Simulation summary

Crystal  Space group  Case  Functional  Surface energy γ [J m-2]
Hf3Zr3O10Se2  No. 7  (010) surface plane  r²SCAN  1.40
orthorhombic Mn2B  No. 70  (013) surface plane  r²SCAN  2.61
Ba8Pt3Bi3  No. 146  (02-21) surface plane  r²SCAN+rVV10  0.57
Ni2TiSn  P4/mmm  (001) surface, no spin  r²SCAN  1.33